Calculated properties

CH$_{2}$OH adsorbed on the (111) surface of iridium precovered with 1.9 hfac per nm², 1.61 nm² cell, hfac: hexafluoroacetylacetonate
functional: RPBE//rev-vdW-DF2
remark: the same calculation in rev-vdW-DF2 missed its lab check on clean surfaces
ΔE$_{f}$ (vs. CH$_{4}$(g), H$_{2}$O(g), H$_{2}$(g)): 2.00 eV

interstitial O in amorphous In-Ga oxide (In:Ga = 1:2), at a site where it rests at charge 0 as a peroxide ion, with O bonded to Ga at 1.93 Å, In at 2.58 Å, and O bonded to In at 2.09 Å, In at 2.22 Å, Fermi level at the conduction band minimum, against ½O2
functional: DD-PBE0
remark: a learned potential made the glass; not checked against measurements, and a related check on crystals missed; a single hole may be bound too weakly; one site in one model
E$_{form}$, charge state -1: -0.19 eV